Calculated properties

hexagonal YPbH in P6̄m2, no. 187 was studied in HSE06, intrinsic part, bands filled at 300 K, where its spin Hall conductivity (HSE06) equals 282 ħ/e S/cm and its σSH (HSE06, spin ∥ spin current) equals 247 ħ/e S/cm. WC-type TaN was studied in HSE06, intrinsic part, bands filled at 300 K, where its spin Hall conductivity (HSE06) equals -160 ħ/e S/cm and its σSH (HSE06, spin ∥ spin current) equals 252 ħ/e S/cm. Within HSE06, intrinsic part, bands filled at 300 K, hexagonal AuSnSb in P6₃/mmc, no. 194 is found to have a spin Hall conductivity (HSE06) of 206 ħ/e S/cm and a σSH (HSE06, spin ∥ spin current) of 107 ħ/e S/cm.